Within r2SCAN, LiNb3O6 [Immm] is found to have a ΔH<sub>f</sub> of -2.70 eV/atom.